When AgNaCl2 (R-3m) is calculated with PBE (remark: doubtful), the hole conductivity effective mass (directional harmonic mean) is 1.843 mₑ.
We ran r²SCAN on Ba2LaNbO6 (C2/m) (-0.8% (010) biaxial strain) (remark: doubtful) and found that its hole conductivity effective mass (directional harmonic mean) is 1.608 mₑ.